formula & case & theory & remark & result \\
\hline
pair of neutral Sn and Sb atoms in vacuum & lowest electronic state found, relative to the separate atoms & scalar-relativistic Hartree-Fock & not checked against measurements & interaction energy (0.35 Å apart) 9412.8 eV; interaction energy (0.4 Å apart) 6570.3 eV; interaction energy (0.45 Å apart) 4785.0 eV; interaction energy (0.5 Å apart) 3564.6 eV; interaction energy (0.6 Å apart) 2031.0 eV; interaction energy (0.7 Å apart) 1187.9 eV \\
pair of neutral H and Cu atoms in vacuum & lowest electronic state found, relative to the separate atoms & scalar-relativistic PBE0 & not checked against measurements & interaction energy (0.25 Å apart) 398.3 eV; interaction energy (0.3 Å apart) 255.0 eV; interaction energy (0.35 Å apart) 168.5 eV; interaction energy (0.4 Å apart) 114.5 eV; interaction energy (0.45 Å apart) 79.89 eV; interaction energy (0.5 Å apart) 56.91 eV \\
pair of neutral Na and Pt atoms in vacuum & lowest electronic state found, relative to the separate atoms & scalar-relativistic ωB97M-V & not checked against measurements & interaction energy (0.25 Å apart) 8171.0 eV; interaction energy (0.3 Å apart) 5219.0 eV; interaction energy (0.35 Å apart) 3501.9 eV; interaction energy (0.4 Å apart) 2445.4 eV; interaction energy (0.45 Å apart) 1751.0 eV; interaction energy (0.5 Å apart) 1272.8 eV \\
homonuclear pair of neutral magnesium atoms in isolation & lowest electronic state found, relative to the separate atoms & scalar-relativistic ωB97M-V & not checked against measurements & interaction energy (0.8 Å apart) 98.94 eV; interaction energy (0.9 Å apart) 62.42 eV; interaction energy (1 Å apart) 41.41 eV; interaction energy (1.1 Å apart) 28.99 eV; interaction energy (1.2 Å apart) 21.35 eV; interaction energy (1.3 Å apart) 16.37 eV \\